DFT results

F occupying the oxygen site in underdense a-InGaZnO4 (ρ = 4.75 g cm⁻³), on the oxygen site formerly bound to gallium at 1.88 Å, indium at 2.10 and 2.22 Å and zinc at 2.47 Å, Fermi energy at the conduction band edge, with respect to ½F2 and ½O2
functional: DD-PBE0
remark: a learned potential made the glass; not checked against measurements; one site in one model; may include the glass's own relaxation
formation energy at charge +1: 0.06 eV
formation energy at charge -1: -0.39 eV

amorphous HfO2 with 6.7 OH/nm², reaction [C4H9S]* + Hf(NEtMe)4 → NEtMe* + [C4H9S]Hf(NEtMe)3 (Hf(NEtMe)4 = tetrakis(ethylmethylamido)hafnium) at a full inhibitor layer of butanethiol (bound by BuSH + OH* → C4H9S* + H2O; 3.3 per nm²), 1.19 nm² slab cell, gas phase at 10 Pa
functional: transition-state theory on rev-vdW-DF2//r²SCAN+rVV10
remark: not checked against measurements; from a constrained structure, not a true saddle; one patch of a glass that a learned potential made; with estimated vibrations
log10 of the rate constant from the adsorbed state in s⁻¹ at 250 °C: -2.2

N on O's site in amorphous In-Ga-Zn oxide (In:Ga:Zn = 5:1:3), at an O site originally bonded to Zn at 1.90 Å, Zn at 2.10 Å, In at 2.11 Å, In at 2.15 Å
functional: hybrid DFT (HSE06)
remark: a learned potential made the glass; not checked against measurements, and a related check on crystals missed; one site in one model
reaction energy ΔE for V_O (charge 0) + ½N2 → filled site (charge -1) with E_F at the conduction band minimum (negative if favourable): 0.96 eV
reaction energy ΔE for V_O (charge +2) + ½N2 → filled site (charge -1) with E_F at the conduction band minimum (negative if favourable): 0.87 eV

a 6-atom Mo cluster on bare WC(0001), ending in W, unreacted with the surface
functional: r²SCAN+rVV10
remark: this method missed its lab check; a larger cell may hold a lower, longer shape
energy of the heaped or upright form less the flat-lying form: 0.75 eV